With transition-state theory on optB88-vdW//r2SCAN+rVV10, we obtain for the reaction Co(CO)3(NO) → Co(CO)2(NO)* + CO* on Co(0001) (clean surface) (0.84 nm² cell, gas at 10 Pa) (remark: r2SCAN+rVV10 missed its lab check on sticking probabilities; the product can fall back, so it assumes a further step that takes 1 s) a lg(r_net / s⁻¹) per site, competing pathways excluded, T = 150 °C of 0.5, a lg(r_net / s⁻¹) per site, competing pathways excluded, T = 250 °C of 0.5, a lg(r_net / s⁻¹) per site, competing pathways excluded, T = 350 °C of 0.4 and a lg(r_net / s⁻¹) per site, competing pathways excluded, T = 450 °C of 0.4.

Calculations on a full inhibitor layer of butanethiol (bound by BuSH → C4H9S* + H*, opening a bond of the surface) on Si0.5Ge0.5(100) with OH on the Si end and H on the Ge end of each dimer, placed on alternate sides of the row (1.22 nm² cell, 1.6 molecules per nm²) with r2SCAN+rVV10 (remark: this method missed its lab check on layers' densities and losses; one more molecule would fit; this layer may not form) yield a layer-averaged reaction energy per molecule of -0.96 eV.

With transition-state theory on ωB97M-V//r2SCAN+rVV10, we obtain for the reaction O-H* + Hf(NMe2)4 → O-Hf(NMe2)3* + HNMe2 (Hf(NMe2)4 = tetrakis(dimethylamido)hafnium) at a full inhibitor layer of p-toluidine (bound by toluidine + OH* → C7H8N* + H2O; 4.2 per nm²), less one molecule per cell, on non-crystalline HfO2 with 6.7 surface OH groups per square nanometer (1.19 nm² cell, gas at 10 Pa) (remark: not checked against measurements; from a constrained structure, not a true saddle; one patch of a glass that a learned potential made; with estimated vibrations) a log k (base 10, k in s⁻¹) for the surface reaction from the adsorbed state at 250 °C of -16.3.

With transition-state theory on optB88-vdW//r2SCAN+rVV10, we obtain for the reaction HfCpCl3 → C5H4Cl3Hf* + H* (by C-H scission; HfCpCl3 = trichloro(cyclopentadienyl)hafnium) at a full inhibitor layer of butanethiol (bound by BuSH → C4H9S* + ½ H2; 6.1 per nm²) on W(110) (clean surface) (1.48 nm² cell, gas at 10 Pa) (remark: not checked against measurements; from a constrained structure, not a true saddle; the inhibitors move aside, over an unknown barrier; with estimated vibrations) a log k (base 10, k in s⁻¹) for the surface reaction from the adsorbed state at 250 °C of -41.7.

With transition-state theory on rev-vdW-DF2//r2SCAN+rVV10, we obtain for ethanol adsorbed on bare cubic TaN(100), distorted (1.54 nm² cell) (remark: not checked against measurements; a structure isn't fully relaxed; its electronic state is in doubt; the ideal slab's distortion is peculiar to this cell) an Arrhenius activation energy Ea,des for desorption of the intact molecule, T = 250 °C of 0.99 eV, a log10 of the molecular desorption rate constant in s⁻¹ at 150 °C of 5.1, a log10 of the molecular desorption rate constant in s⁻¹ at 250 °C of 7.4, a log10 of the molecular desorption rate constant in s⁻¹ at 350 °C of 8.9 and a log10 of the molecular desorption rate constant in s⁻¹ at 450 °C of 10.0.

Calculations on HfCl4 adsorbed on a full inhibitor layer of (dimethylamino)trimethylsilane (bound by SiMe3(NMe2) → SiC4H12N* + CH3*; 1.1 per nm²) on bare WC(0001), W-terminated (0.88 nm² cell) with r2SCAN+rVV10 yield a closest approach of the molecule's Cl to any surface W atom of 2.57 Å, a closest approach of the molecule's Hf to any surface W atom of 2.87 Å, a height of the precursor Hf atom above the topmost heavy atom of the undisturbed layer of -0.8 Å and a net charge of the adsorbed molecule by Bader charge analysis of -0.75 e.

With transition-state theory on r2SCAN+rVV10, we obtain for the reaction MoO2Cl2 → MoO2Cl* + Cl* at a full inhibitor layer of 1,3-diisopropylimidazol-2-ylidene (bound by IiPr → C9H15N2* + ½ H2; 1.7 per nm²), less one molecule per cell, on clean (100) surface of TiN (1.78 nm² cell, gas at 10 Pa) (remark: not checked against measurements; its electronic state is in doubt; the product can fall back, so it assumes a further step that takes 1 s; with estimated vibrations) a lg(r_net / s⁻¹) per site, competing pathways excluded, T = 250 °C of -5.1, a lg(r_net / s⁻¹) per site, competing pathways excluded, T = 400 °C of -3.7 and a lg(r_net / s⁻¹) per site, competing pathways excluded, T = 550 °C of -2.9.

With transition-state theory on optB88-vdW//r2SCAN+rVV10, we obtain for tetrakis(dimethylamido)hafnium adsorbed on a full inhibitor layer of octylphosphonic acid (bound by OctPO3H2 → PC8H18O3* + ½ H2; 5.7 per nm²) on Ru(0001) (clean surface) (1.57 nm² cell, gas at 10 Pa) (remark: not checked against measurements; with estimated vibrations) a common logarithm of the fraction of sites occupied by the intact molecule at equilibrium at 250 °C, disregarding reactions of -8.4.

With transition-state theory on r2SCAN+rVV10, we obtain for the reaction [C6H6N]* + SiH3(NSi2H6) → NSi2H6* + [C6H6N]SiH3 at a full inhibitor layer of aniline (bound by aniline → C6H6N* + ½ H2; 5.4 per nm²) on Cu(111) (clean surface) (1.48 nm² cell, gas at 10 Pa) (remark: not checked against measurements; a surface atom is drawn up, over an unknown barrier; an inhibitor lifts off the surface, over an unknown barrier; from a constrained structure, not a true saddle; the final products' energy is unknown; with estimated vibrations) a lg(r_net / s⁻¹) per site, competing pathways excluded, T = 150 °C of -32.2, a lg(r_net / s⁻¹) per site, competing pathways excluded, T = 250 °C of -26.4 and a lg(r_net / s⁻¹) per site, competing pathways excluded, T = 350 °C of -22.5.

With transition-state theory on HSE06-D3(BJ)//r2SCAN+rVV10, we obtain for tricarbonyl(trimethylenemethane)ruthenium adsorbed on a full inhibitor layer of (dimethylamino)trimethylsilane (bound by SiMe3(NMe2) + H* → SiC3H9* + C2H7N; 2.8 per nm²), less one molecule per cell, on hydroxyl-covered wurtzite ZnO(0001) (bridging OH coverage 5.6 nm⁻²) (1.44 nm² cell) (remark: not checked against measurements; the polar slab has an unscreened field; with estimated vibrations) an Arrhenius activation energy Ea,des for desorption of the intact molecule, T = 250 °C of 0.75 eV, a log10 of the molecular desorption rate constant in s⁻¹ at 150 °C of 8.6, a log10 of the molecular desorption rate constant in s⁻¹ at 250 °C of 10.4 and a log10 of the molecular desorption rate constant in s⁻¹ at 350 °C of 11.5.

With r2SCAN+rVV10, we obtain for an inhibitor layer of butanethiol (bound by BuSH → C4H9S* + ½ H2) on Rh(111) (clean surface) (0.99 nm² cell) (remark: this method missed its lab check on layers' densities and losses) a θ_sat, until sites run out or further molecules gain over 2.0 eV less than the first of 7.0 molecules per nm².

Calculations on the reaction N-H* + Mo(PhEt)2 → N-Mo(PhEt)(PhEt·H)* (Mo(PhEt)2 = bis(ethylbenzene)molybdenum) on β-Si3N4(0001) with 6.0 OH and 6.0 NH per nm² (1.50 nm² cell) with HSE06-D3(BJ)//r2SCAN+rVV10 (remark: not checked against measurements; a structure isn't fully relaxed; the path runs on past a lower product; the slab has a lower form) yield an energy change of reaction from isolated reactants to adsorbed products of 3.68 eV.

With HSE06-D3(BJ)//r2SCAN+rVV10, we obtain for tricarbonyl(trimethylenemethane)ruthenium adsorbed on a full inhibitor layer of ethanol (bound by EtOH + OH* → C2H5O* + H2O; 3.4 per nm²), less one molecule per cell, on a-MoO3 with 4.1 OH/nm² (Mo native oxide model) (1.46 nm² cell) (remark: not checked against measurements; one patch of a glass that a learned potential made) an adsorption energy for molecular (undissociated) adsorption, negative if favorable of -0.79 eV.

With ωB97M-V//r2SCAN+rVV10, we obtain for the reaction Si(OH)(OtBu)3 → C12H27O4Si* + H* (by O-H scission; Si(OH)(OtBu)3 = tris(tert-butoxy)(hydroxy)silane) at a full inhibitor layer of (dimethylamino)trimethylsilane (bound by SiMe3(NMe2) + H* → SiC3H9* + C2H7N; 2.8 per nm²), less one molecule per cell, on amorphous SiO2 with 4.1 OH per nm² (1.45 nm² cell) (remark: not checked against measurements; one patch of a glass that a learned potential made; the slab has a lower form) an ETS relative to the separated reactants of 0.63 eV, an activation energy from the adsorbed state of 1.67 eV, a ΔETS = ETS(with inhibitor) − ETS(without inhibitor), best site on each surface of 0.89 eV and an energy change of reaction from isolated reactants to adsorbed products of -1.21 eV.

With rev-vdW-DF2//r2SCAN+rVV10, we obtain for the reaction MoCl5 → MoCl4* + Cl* at a full inhibitor layer of octylphosphonic acid (bound by OctPO3H2 → PC8H18O3* + ½ H2; 5.9 per nm²), less one molecule per cell, on Mo(110) (clean surface) (1.54 nm² cell) (remark: not checked against measurements; a product has no bond to the surface, and might desorb; the reference layer relaxed to a lower form) an energy change of reaction from isolated reactants to adsorbed products of -1.30 eV.

With HSE06-D3(BJ)//r2SCAN+rVV10 with a ωB97M-V cluster correction, we obtain for the reaction Si-H* + MoCl5 → Si-Cl* + MoHCl4 on 4H-SiC(0001), with one H on each top Si atom (0.98 nm² cell) (remark: not checked against measurements; on the hexagonally stacked one of this polytype's two terraces) an energy change of reaction from isolated reactants to adsorbed products of -1.20 eV, a net reaction energy with reactants and products at infinite separation of -0.66 eV and a desorption energy of the gaseous by-product of 0.54 eV.

Calculations on tetrakis(tert-butoxo)hafnium adsorbed on amorphous Si2N2O with 1.7 NH2, 3.4 OH and 3.4 NH per nm² (1.18 nm² cell) with transition-state theory on optB88-vdW//r2SCAN+rVV10 (remark: not checked against measurements; a lower, reacted state exists; crowded by its periodic images; one patch of a glass that a learned potential made; the slab has a lower form) yield an Arrhenius activation energy Ea,des for desorption of the intact molecule, T = 250 °C of 1.52 eV, a log10 of the molecular desorption rate constant in s⁻¹ at 150 °C of 4.5, a log10 of the molecular desorption rate constant in s⁻¹ at 250 °C of 8.0, a log10 of the molecular desorption rate constant in s⁻¹ at 350 °C of 10.3 and a log10 of the molecular desorption rate constant in s⁻¹ at 450 °C of 12.0.

With r2SCAN+rVV10, we obtain for the reaction [C6H7N]* + MoCl5 → [C6H7N]·MoCl5 at a full inhibitor layer of aniline (bound by aniline → aniline*; 0.9 per nm²) on amorphous Al2O3 with 7.2 F per nm² (1.11 nm² cell) (remark: not checked against measurements; one patch of a glass that a learned potential made; the slab has a lower form) an ETS relative to the separated reactants of 0.17 eV, an activation energy from the adsorbed state of 1.23 eV, an energy change of reaction from isolated reactants to adsorbed products of -0.56 eV and a net reaction energy with reactants and products at infinite separation of 0.95 eV.